Computed values

In5PBiSb3 [R3m] was studied in PBEsol, where its enthalpy of formation equals -0.03 eV per atom.
InFeMo2O8 (indium iron molybdenum oxide) [P1] was studied in PBE+U, where its a-axis length equals 5.153 Å, its cell length b equals 7.511 Å and its lattice parameter c equals 7.566 Å.
Within Stillinger-Weber (force field), Zn7S2Se5 [R3m] is found to have an atomic volume of 21.9 A^3/atom.
LiMg6MnO8 (lithium magnesium manganese oxide) [P4/mmm] (biaxially strained by +2% in the (100) plane) was studied in rev-vdW-DF2, where its net spin moment equals 0.25 μB per atom.